Simulation summary

* BaPbMo2O8 (I-4, No. 82): DFT (PBEsol) n_e − n_o -0.047